Compound & Symmetry & Functional & Remark & Formation energy referenced to the P-62m phases of ScTi$_5$ and ScHf$_5$ [meV per atom] \\
\hline
hexagonal ScHfTi$_4$ & P-6, hexagonal & HSE06 hybrid DFT & doubtful: the cell and its end members may not have kept one structure & 26.64 \\